{"compound": "Ta2W2S3Se5", "space_group": "Cm", "method": "vdW-DF-C09", "remark": "doubtful: it includes the strain energy of another functional's geometry", "energy of formation [eV/atom]": -0.85}
{"compound": "MgGa3", "space_group": "Pm-3m", "system": "neutral interstitial gallium, 32-atom cell, Ga-rich growth conditions", "method": "GGA-PBEsol", "defect formation energy [eV]": 0.74}
{"compound": "BaTiO3", "space_group": "C2221", "system": "Gd substituting for Ba (site 1 of 2), 1 in 6", "method": "HSE", "remark": "doubtful", "net spin moment of the cell [μB]": 6.5, "largest spin moment on one atom [μB]": 6.945}
{"compound": "PtSbSe", "space_group": "Pmn2_1", "method": "MACE-MPA-0 (machine-learned potential)", "energy of formation [eV/atom]": -0.44}
{"compound": "InGaO2", "space_group": "R-3m", "system": "(11-20) face, 4.5 Å thick layer", "method": "DFT-LDA", "remark": "doubtful: it includes the strain energy of another functional's geometry", "surface energy [J/m2]": 1.47}
{"compound": "Mg8YAg4", "space_group": "C2/m", "system": "cadmium-for-magnesium substitution (12-fold site), 1 out of 16", "method": "r²SCAN", "substitution energy [eV]": -0.15}
{"compound": "YRu2Ge2", "space_group": "I4/mmm", "method": "PBEsol+DMFT", "computed band gap [eV]": 0.00}
{"compound": "HfMn3Pt12", "space_group": "P4/mmm", "system": "neutral platinum vacancy defect (site 2 of 5), 32-atom cell, μ_i = μ_i(pure element)", "method": "GGA-PBEsol", "defect formation energy [eV]": 2.00}
{"compound": "CsCl-type MnPd", "system": "tin-for-palladium substitution, 1 out of 16", "method": "r²SCAN", "remark": "not the ground state", "lattice constant a [Å]": 3.127, "mean distance from the doped site to its 8 nearest neighbours [Å]": 2.785, "change in volume per atom [%]": 1.504}
{"compound": "V4Rh4Co", "space_group": "I4/mmm", "method": "r2SCAN+rVV10", "computed band gap [eV]": 0.00}
{"compound": "Ag2GeSSe2", "space_group": "Cmc21", "system": "(010) surface, 10.7 Å film", "method": "mTASK", "ionization energy [eV]": 5.42}
{"compound": "RhPt3", "space_group": "Pm-3m", "system": "(111) surface, 4.5 Å film", "method": "r²SCAN", "surface energy [J/m2]": 1.85}
{"compound": "Mg2Al2Se3Te2", "space_group": "P-3m1", "system": "free-standing 2D crystal, N = 2 layers", "method": "MACE-MPA-0+D3(BJ) (machine-learned potential)", "cleavage energy [J/m2]": 0.25}
{"compound": "trirutile LiNbWO6", "system": "(1 0 0) face, 7.0 Å thick layer", "method": "optB88-vdW", "ionization energy [eV]": 7.81}
{"compound": "La2Ir2Pt2P3", "space_group": "I-4m2", "system": "(1 0 0) face, 6.1 Å thick layer", "method": "HISS", "work function [eV]": 4.16}
{"compound": "CuAu-type copper indium sulfide", "system": "germanium-for-copper substitution, 1 out of 8", "method": "r2SCAN+SOC", "remark": "doubtful: it includes the strain energy of another functional's geometry", "substitution energy [eV]": 2.69}
{"compound": "Ba3ScBi2O9", "space_group": "P-3m1", "system": "neutral Sc-on-Ba antisite (site 2 of 2), 30-atom cell, from the pure elements", "method": "GGA-PBEsol", "defect formation energy [eV]": 0.71}
{"compound": "ScSCl", "space_group": "Pmmn", "system": "Sn substituting for Sc, 1 in 8", "method": "DD-RSH-CAM", "remark": "doubtful: the run may have ended in a false, metastable or unconverged electronic or spin state", "computed widest gap near the Fermi level [eV]": 1.446, "computed gap between filled and empty levels [eV]": 0.000, "net spin moment of the cell [μB]": 0.500, "largest spin moment on one atom [μB]": 0.164}
{"compound": "Co2Pt2Ni3", "space_group": "C2/m", "system": "(1 0 0) face, 4.0 Å thick layer", "method": "HSE", "remark": "doubtful: the cells may be in different spin or electronic states, so their differences needn't come from the stated change", "work function [eV]": 4.37}
{"compound": "CaAlAsO", "space_group": "P63mc", "system": "neutral Al interstitial, 32-atom cell", "method": "GGA-PBEsol", "remark": "doubtful", "net spin moment of the cell [μB]": 0.296, "largest spin moment on one atom [μB]": 0.008}
{"compound": "Ti2Al3", "space_group": "I4/mmm", "method": "GGA-PBEsol", "lowest optical phonon at the zone centre (negative if imaginary) [cm⁻¹]": 97.43}
{"compound": "KAgCl3", "space_group": "C2/c", "system": "neutral Ag interstitial, 30-atom cell", "method": "r²SCAN", "remark": "doubtful", "net spin moment of the cell [μB]": 1}
{"compound": "Ge3Si", "space_group": "Pmma", "system": "C substituting for Ge (site 1 of 3), 1 in 24", "method": "HSE", "substitution energy [eV]": 2.38}
{"compound": "K2NiF4-type dicalcium silicate", "space_group": "I4/mmm", "system": "gold-for-calcium substitution, 1 out of 10", "method": "r2SCAN+rVV10", "computed widest gap near the Fermi level [eV]": 2.648, "computed gap between filled and empty levels [eV]": 0.175}